Within LDA, BAl2PAs2 in I-4m2 is found to have a θD from elastic constants of 487.5 K and a reciprocal of the direction-averaged inverse hole effective mass of 0.267 m₀. Within PBEsol, Rb2NaInI4 in P2/m is found to have a θD from elastic constants of 117.9 K. GeSi2 in I-4m2 was studied in r²SCAN, where its θD from elastic constants equals 525.5 K. Within PBEsol, AlIrZn2 in I-4m2 is found to have a θD from elastic constants of 381.5 K. Within HSE06, BaScZn4 in Pmmm is found to have a θD from elastic constants of 247.4 K. Within r²SCAN, La2BiSb2 in Immm is found to have a θD from elastic constants of 197.8 K. Ca2WO5 in C2/c was studied in MACE-MPA-0 (machine-learned potential), where its θD from elastic constants equals 442.7 K. Within PBEsol, Zr2Co2Sn in Cmmm is found to have a θD from elastic constants of 322.2 K. Within PBEsol, Cu3RhAl4 in Cmmm is found to have a θD from elastic constants of 433.7 K. In2Te5 in I4/m was studied in PBEsol, where its θD from elastic constants equals 160.1 K. VNbMo6 in Amm2 was studied in PBEsol, where its θD from elastic constants equals 466.6 K. Within HSE06, Ca2FeO3 in Immm (remark: doubtful) is found to have a θD from elastic constants of 559.5 K.